We ran DFT-HSE06 on calcium substituting for indium in amorphous In0.4O0.6 (mean value for the sites sampled) (remark: this method missed its lab check; a learned potential made the glass; often inside a band) and found that its vertical CTL (0 → -1) vs. VBM is 2.39 eV and its energy separation from the vertical 0 → -1 level up to the conduction band edge is -0.23 eV.
When amorphous Al0.89Si0.11O1.555 is calculated with r2SCAN+rVV10 (remark: a learned potential made the glass), the density d is 3.05 g/cm3.
We ran DFT-HSE06 on Si on O's site in amorphous Al2O3 (remark: this method failed its lab check; a learned potential made the glass) and found that its standard deviation of the (+2/+1) charge transition level above the VBM across sites is 0.36 eV, its standard deviation of the (+1/0) charge transition level above the VBM across sites is 0.44 eV, its standard deviation of the (0/-1) charge transition level above the VBM across sites is 0.20 eV, its standard deviation of the (-1/-2) charge transition level above the VBM across sites is 0.30 eV, its standard deviation of the (+2/0) charge transition level above the VBM across sites is 0.35 eV and its standard deviation of the (0/-2) charge transition level above the VBM across sites is 0.18 eV.
We ran r2SCAN+rVV10 on amorphous In16S11Se73 (remark: a learned potential made the glass; its conductivities tend to be high) and found that its amorphous limit of thermal conductivity (Cahill–Pohl) at 300 K is 0.28 W/m-K, its Cahill-Pohl minimum thermal conductivity at high temperature is 0.29 W/m-K, its vL is 2.33 km/s and its vT is 1.26 km/s.
We ran DFT-r2SCAN on amorphous Si89Al11 oxynitride with 10% N (remark: a learned potential made the glass) and found that its εs is 4.727.
We ran r2SCAN+rVV10 on amorphous Al2O3/La2O3-doped HfO2 (10.3 mol% Al2O3 and 4.6 mol% La2O3) (remark: a learned potential made the glass) and found that its optical dielectric constant is 4.17 and its ε(0) is 20.5.
When a nitrogen interstitial defect in amorphous Ti0.3333O0.6667 is calculated with DFT-HSE06 (remark: this method failed its lab check; a learned potential made the glass), the standard deviation of the (0/-3) charge transition level above the VBM across sites is 0.25 eV.
We ran r2SCAN+rVV10 on amorphous In0.84Sn0.06Ga0.05Zn0.05O1.505 (remark: a learned potential made the glass) and found that its volumetric mass density is 6.774 g/cm3, its tensile modulus is 112.996 GPa, its cation coordination number (mean) is 5.580, its bond length averaged over all bonds is 2.139 angstrom and its E_form is -1.781 eV/atom.
When amorphous TiO2-La2O3-Nb2O5 (21.6 mol% La2O3 and 13.5 mol% Nb2O5, balance TiO2) is calculated with r2SCAN+rVV10 (remark: a learned potential made the glass), the amorphous limit of thermal conductivity (Cahill–Pohl) at 300 K is 0.93 W/m-K, the Cahill-Pohl minimum thermal conductivity at high temperature is 1.0 W/m-K, the vL is 5.21 km/s and the vT is 2.67 km/s.
When amorphous Hf0.55Ti0.45O2 is calculated with r2SCAN+rVV10 (remark: a learned potential made the glass; this method failed its lab check; its conductivities tend to be low), the Allen-Feldman thermal conductivity at 300 K is 0.896 W/m-K and the Dth at 300 K is 0.345 mm²/s.
When amorphous Sn0.1As0.5Sb0.1Te0.3 is calculated with r2SCAN+rVV10 (remark: a learned potential made the glass; this method failed its lab check; its conductivities tend to be low), the harmonic (Allen-Feldman) thermal conductivity at 600 K is 0.156 W/m-K.
We ran r2SCAN+rVV10 on amorphous SiO2-B2O3 (25.8 mol% B2O3, balance SiO2) (remark: a learned potential made the glass) and found that its volumetric mass density is 2.074 g/cm3, its tensile modulus is 43.288 GPa, its cation coordination number (mean) is 3.584, its bond length averaged over all bonds is 1.533 angstrom and its E_form is -2.795 eV/atom.